compound	symmetry	method	r2SCAN VBM valley splitting [meV]
Ba2GaSbO6	Fm-3m	r2SCAN with spin-orbit coupling	0.000
Ca2H6Os	Fm-3m, No. 225	r2SCAN with spin-orbit coupling	0.000
As4CsIO6	P6/mmm, No. 191	r2SCAN with spin-orbit coupling	0.000